At the r²SCAN+rVV10 level, the etch step *Sr + *OH + HBr(g) → *Sr-Br + H2O(g) (HBr turning OH into H2O, with its Br going to Sr) on hydroxylated tetragonal SrTiO3(001), SrO-ended, with 3.3 OH that bridge two Sr and 3.3 lattice OH per nm² (1.21 nm² cell) (remark: not checked against measurements; the surface is metastable, as it has a lower form) shows a ΔE (separated reactants → separated products) of -1.27 eV, an energy of the adsorbed products relative to the separated reactants, before desorption of -1.89 eV and a desorption energy of the gaseous reaction product of 0.62 eV.
At the r²SCAN on r²SCAN+rVV10 geometries level, the reaction Si-O + NH3 → Si-NH2 + H-O of one molecule with one Si-O bond in Si28B6P4O75 model of BPSG with three B and two P for every 14 Si (at one 1.61 Å bond picked as typical, with the attacked Si bonded to 4 O, and the leaving O to 2 Si at an angle of 139° to the bond) (remark: the same calculation in r2SCAN+rVV10 missed its lab check on reaction energies; the glass is a bond-switching model; other bonds change too) shows a net reaction energy E_rxn (reference: molecule in vacuum and empty glass matrix, negative values favorable) of 0.94 eV.
According to HSE06-D3(BJ)//r²SCAN+rVV10, the reaction O-H* + HfCl4 → O-HfCl3* + HCl at a full inhibitor layer of aniline (bound by aniline + OH* → C6H6N* + H2O; 2.3 per nm²), less one molecule per cell, on hydroxylated (-111) surface of monoclinic ZrO2, with 4.5 bridging OH groups per nm² (1.33 nm² cell) (remark: not checked against measurements; the separated products may be too high) has a reaction energy between isolated reactants and isolated products of -2.22 eV.
According to RPBE//rev-vdW-DF2, the surface reaction SiH3F_ads → SiH2F_ads + H_ads on single-crystal W(110) (remark: not checked against measurements) has a reaction energy with each species adsorbed separately of -0.35 eV.
At the optB88-vdW//rev-vdW-DF2 level, the surface reaction CH2CH_ads → CH2C_ads + H_ads on single-crystal Co(0001) (remark: not checked against measurements) shows a reaction energy with each species adsorbed separately of -0.30 eV.
According to r²SCAN+rVV10, the reaction Si-N + H2O → Si-OH + H-N of one molecule with one Si-N bond in amorphous SiBCN with 8 at.% H (Si28B24N54C8H10 model) (at one 1.72 Å bond picked as typical, with the attacked Si bonded to 3 N and 1 C, and the leaving N to 1 B and 2 Si at angles of 108° and 117° to the bond) (remark: this method missed its lab check on reaction energies; the glass is a bond-switching model; other bonds change too; this glass's gap and easiest reactions may be those of defects; the attacked bond doesn't fully break) has a net reaction energy E_rxn (reference: molecule in vacuum and empty glass matrix, negative values favorable) of 0.62 eV.
According to RPBE//rev-vdW-DF2, *SiF2I → *SiFI + *F on the Ni/Si-terminated NiSi(111) facet (remark: not checked against measurements; the surface itself rearranges; an adsorbate has partly split) has a reaction energy with each species adsorbed separately of -0.36 eV.
At the r²SCAN+rVV10 level, the reaction [C3H7O]* + Hf(NMe2)4 → NMe2* + [C3H7O]Hf(NMe2)3 (Hf(NMe2)4 = tetrakis(dimethylamido)hafnium) at a full inhibitor layer of isopropanol (bound by iPrOH → C3H7O* + ½ H2; 3.8 per nm²) on clean (0001) facet of Ru (1.57 nm² cell) (remark: not checked against measurements) shows a reaction energy before product desorption, relative to the separated reactants of -0.63 eV.
According to HSE06-D3(BJ)//r²SCAN+rVV10, the reaction OH* + BuCCH → C6H9* + H2O (BuCCH = 1-hexyne) on amorphous HfO2 with 6.7 OH per nm² (1.19 nm² cell) (remark: not checked against measurements; one patch of a glass that a learned potential made) has a reaction energy before product desorption, relative to the separated reactants of -0.44 eV, a reaction energy between isolated reactants and isolated products of 0.39 eV and a reaction energy for desorption of the gaseous product of 0.83 eV.
According to optB88-vdW//r²SCAN+rVV10, the reaction Cl* + SiH3Me → H* + SiH2MeCl (SiH3Me = methylsilane) on Si0.5Ge0.5(100)-(2×1), with one Cl on each dimer atom (1.22 nm² cell) (remark: not checked against measurements; one random arrangement of the alloy) has a reaction energy before product desorption, relative to the separated reactants of -0.37 eV, a reaction energy between isolated reactants and isolated products of -0.24 eV and a reaction energy for desorption of the gaseous product of 0.12 eV.
At the RPBE//rev-vdW-DF2 level, *Al(CH3)3I → *Al(CH3)3 + *I on the Al/Sc-terminated Al3Sc(111) facet (remark: this method puts whole depositions too far uphill; an adsorbate has partly split) shows a reaction energy with each species adsorbed separately of -0.22 eV.
At the RPBE//r²SCAN+rVV10 level, the reaction PH3(g) → PH2* + H* (dissociative adsorption) at the two atoms of one dimer (bare Si and bare Si) on clean Si(001)-2×1, with one Ga atom just under the site (2.36 nm² cell) (remark: not checked against measurements) shows an energy change on going from the separated reactants to the product of -1.71 eV.
According to optB88-vdW//rev-vdW-DF2, the surface reaction SiN(CH3)2_ads → N(CH3)2_ads + Si_ads on single-crystal Mo(110) (remark: not checked against measurements) has a reaction energy with each species adsorbed separately of -0.34 eV.
According to r²SCAN+rVV10, the reaction Al-N + H2O → Al-OH + H-N of one molecule with one Al-N bond in a-Al3O3N (at one 1.78 Å bond picked as typical, with the attacked Al bonded to 2 O and 2 N, and the leaving N to 4 Al at angles of 94°, 110° and 116° to the bond) (remark: this method missed its lab check on reaction energies; a learned potential made the glass; other bonds change too; the search is unsure in glasses with a metal; the attacked bond doesn't fully break) has a net reaction energy E_rxn (reference: molecule in vacuum and empty glass matrix, negative values favorable) of 0.63 eV.
According to optB88-vdW//rev-vdW-DF2, SiH2Cl* → SiHCl* + H* on the Si-terminated CoSi2(111) surface (remark: not checked against measurements) has a reaction energy with each species adsorbed separately of -0.22 eV.
At the HSE06-D3(BJ)//r²SCAN+rVV10 level, the reaction N-H* + Hf(NO3)4 → N-Hf(NO3)3* + HNO3 at a full inhibitor layer of acetic acid (bound by AcOH + NH2* → C2H3O2* + NH3; 4.3 per nm²) on amorphous Si3N4 with 4.3 NH2 and 4.3 NH per nm² (1.16 nm² cell) (remark: not checked against measurements; its edge-sharing tetrahedra may be unusually reactive; one patch of a glass that a learned potential made; the slab has a lower form) shows a reaction energy before product desorption, relative to the separated reactants of 0.79 eV and a reaction energy between isolated reactants and isolated products of 0.69 eV.
At the RPBE//rev-vdW-DF2 level, the dissociation of SiO* into O* and Si* on Si-terminated C54 TiSi2(111) (remark: not checked against measurements; the surface itself rearranges) shows a reaction energy with each species adsorbed separately of -0.14 eV.
At the rev-vdW-DF2 level, the elementary step WF* + H* → W* + HF* on tetragonal WSi2(112) with Si termination (remark: this method puts whole depositions too far uphill) shows a reaction energy with each species adsorbed separately of 2.58 eV.
At the r²SCAN+rVV10//rev-vdW-DF2 level, CH3CH* → CH2CH* + H* on the Al-terminated RuAl(100) surface (remark: not checked against measurements) shows a reaction energy with each species adsorbed separately of 0.28 eV.
At the r²SCAN+rVV10//rev-vdW-DF2 level, CH3C(CH)CH3* → CH3C(C)CH3* + H* on the Mo/N-terminated β-Mo2N(001) surface (remark: not checked against measurements) shows a reaction energy with each species adsorbed separately of -0.41 eV.
At the r²SCAN+rVV10 level, the reaction Si-CH3 + NH3 → Si-NH2 + CH4 of one molecule with one Si-CH3 bond in hydrogenated amorphous silicon-carbon alloy (a-SiC:H) with 42 at.% H (model composition Si40C44H60) (lowest found in a search over such bonds) (remark: this method missed its lab check on reaction energies; the glass is a bond-switching model) shows a final-state energy relative to the free reactant molecule and pristine glass (by-product in the gas phase, negative if exoergic) of -0.84 eV.
At the RPBE//rev-vdW-DF2 level, the reaction CCH2CHC* + O* → CCHCHC* + OH* on Ir(111) (remark: not checked against measurements) shows a reaction energy with each species adsorbed separately of 0.18 eV.
At the r²SCAN+rVV10//rev-vdW-DF2 level, the reaction Al(CH3CH(CH2)CH3)2(hfac)* → Al(CH3CH(CH2)CH3)(hfac)* + CH3CH(CH2)CH3* on Al-terminated θ-CuAl2(001) (hfac: hexafluoroacetylacetonate) (remark: this method puts whole depositions too far uphill) shows a reaction energy with each species adsorbed separately of -0.44 eV.
According to optB88-vdW//rev-vdW-DF2, Al(CH2CHCH2)(C2H5)* → Al(C2H5)* + CH2CHCH2* on Al/Co-terminated CoAl(110) (remark: this method puts whole depositions too far uphill) has a reaction energy with each species adsorbed separately of -0.24 eV.
According to optB88-vdW//rev-vdW-DF2, Ta(NH2)(HI)I* → Ta(NH2)I* + HI* on TaN(10-11) (ε phase, N-term.) (remark: this method puts whole depositions too far uphill) has a reaction energy with each species adsorbed separately of -0.41 eV.
At the RPBE//rev-vdW-DF2 level, the surface reaction CH3NH2_ads → CH3NH_ads + H_ads on single-crystal Rh(111) (remark: not checked against measurements) shows a reaction energy with each species adsorbed separately of 0.29 eV.
According to optB88-vdW//rev-vdW-DF2, CH3NC(CH3)NC* → CH3CNCH3* + CN* on Al/Ni-terminated NiAl(110) (remark: not checked against measurements) has a reaction energy with each species adsorbed separately of 0.13 eV.
At the ωB97M-V//r²SCAN+rVV10 level, the reaction O-H* + Ru(EtCp)2 → O-Ru(EtCp)* + EtCpH (Ru(EtCp)2 = bis(ethylcyclopentadienyl)ruthenium) at a full inhibitor layer of benzotriazole (bound by benzotriazole + OH* → C6H4N3* + H2O; 2.1 per nm²) on amorphous SiO2 film surface with an areal OH density of 4.1/nm² (1.45 nm² cell) (remark: not checked against measurements; one patch of a glass that a learned potential made; the separated products may be too high; the slab has a lower form) shows a reaction energy between isolated reactants and isolated products of 1.91 eV.
According to optB88-vdW//rev-vdW-DF2, SiI + H → HI + Si (all species adsorbed on Ni-terminated δ-Ni2Si(100), indexed with b < a < c) (remark: not checked against measurements; a bond is so stretched that an adsorbate may be little more than its pieces; the surface itself rearranges) has a reaction energy with each species adsorbed separately of 0.89 eV.
According to RPBE//rev-vdW-DF2, Ni(CH3C(O)CHC(CH2)O)(acac)(ads) → Ni(acac)(ads) + CH3C(O)CHC(CH2)O(ads) on Ni(111) (acac: acetylacetonate) (remark: this method puts whole depositions too far uphill) has a reaction energy with each species adsorbed separately of -0.55 eV.
According to optB88-vdW//rev-vdW-DF2, decomposition of surface-bound cyclo[CH(SiI2)CHCHCHCH] to surface cyclopentadienyl and surface SiI2 on Mo3Si(110) terminated by Si (remark: not checked against measurements) has a reaction energy with each species adsorbed separately of 0.19 eV.
According to ωB97M-V//r²SCAN+rVV10, the reaction Cl* + H* → HCl(g) (recombinative desorption; both atoms leave one Ge atom) with both atoms from the first of two neighbouring top atoms that aren't dimerised (GeH-Cl and GeH-H) on otherwise H-covered Ge(001)-2×1, strained by +1.5% in its plane (2.64 nm² cell) (remark: not checked against measurements) has a net reaction energy to the desorbed, separated products of 1.66 eV, a reaction energy ΔE before by-product desorption, products adsorbed of 1.46 eV and an energy cost of desorbing the gaseous product from the surface of 0.20 eV.